Q: What does DFT-r2SCAN give for the (121) surface of ε-Cu3Sn (Pmmn, orthorhombic)?
A: The electron work function is 4.6 eV.

Q: What does DFT-PBEsol give for the (100) surface of LiDy2Rh (Fm-3m, cubic)?
A: The electron work function is 2.9 eV.

Q: What does r2SCAN+rVV10 give for the (101) surface of YGe3 (Cmcm, orthorhombic)?
A: The electron work function is 3.9 eV.

Q: What does r2SCAN+rVV10 give for the (231) surface of Sn4S5 (I4/m, tetragonal)?
A: The electron work function is 4.6 eV.

Task: estimate the DFT-r2SCAN result for the (10-11) surface of Ni3BeSi4 (R-3m) (no spin).
Answer: electron work function 4.8 eV

Task: estimate the DFT-r2SCAN result for the (001) surface of PrRu2Si2 (I4/mmm).
Answer: electron work function 2.1 eV

Q: What does DFT-r2SCAN give for the (102) surface of WRuB4 (Pmma, orthorhombic)?
A: The electron work function is 4.8 eV.

Q: What does DFT-r2SCAN give for the (221) surface of SmNiB4 (Cmmm, orthorhombic) (spin-unpolarized)?
A: The electron work function is 3.7 eV.

Task: estimate the DFT-r2SCAN result for the (100) surface of Ag2Au3 (P4/m, tetragonal).
Answer: electron work function 4.8 eV

Q: What does DFT-r2SCAN give for the (01-12) surface of Sc6O5N (P-3m1, trigonal)?
A: The electron work function is 2.2 eV.

Q: What does DFT-r2SCAN give for the (301) surface of Ni8Pt (I4/mmm, tetragonal)?
A: The electron work function is 4.9 eV.

Task: estimate the DFT-r2SCAN result for the (20-3) surface of Ta5Nb4Ni28 (C2/m) (no spin).
Answer: electron work function 4.3 eV

Q: What does DFT-r2SCAN give for the (010) surface of Ce3MnC3 (Cmcm, orthorhombic)?
A: The electron work function is 2.1 eV.

Q: What does DFT-r2SCAN give for the (041) surface of YB2C3 (Cmmm)?
A: The electron work function is 4.0 eV.

Q: What does DFT-r2SCAN give for the (10-10) surface of Pt2B (P63/mmc)?
A: The electron work function is 5.4 eV.

Q: What does DFT (LDA) give for the (111) surface of Ba3P (C2/m, monoclinic)?
A: The electron work function is 2.4 eV.